DFT results

Si segregated at the Σ7 (321)[1̄11] symmetric tilt grain boundary in fcc Rh (areal solute density 1/0.81 nm⁻²) was studied in DFT-r2SCAN (remark: this method missed its lab check), where its energy change on moving the solute from a substitutional site in bulk Rh to the most stable segregation site equals -0.86 eV.
Within DFT-r2SCAN, Cu at the Rh(111)/α-quartz SiO₂(0001) coincidence interface with O-terminated SiO₂ (solute on the most compressed Rh site, one per 0.81 nm², 13:4 cell match, 13.9° rotation, SiO₂ strain -1.5% and -1.5%) (remark: not checked against measurements; an idealized interface, with no sites tried inside the SiO2) is found to have a solute segregation energy, referenced to a substitutional site in bulk Rh (negative values favour segregation) of -0.24 eV.
Within DFT-r2SCAN, Cl segregant at the Ta-terminated Rh(111)/WC-type TaN(0001) coincidence interface (on the most open Rh position, 1 solute per 1.00 nm², 16:13 surface-cell ratio, 13.9° in-plane rotation, TaN under 1.5% and 1.5% strain) (remark: not checked against measurements; an idealized interface, with no sites tried inside the TaN) is found to have a solute segregation energy, referenced to a substitutional site in bulk Rh (negative values favour segregation) of -0.37 eV.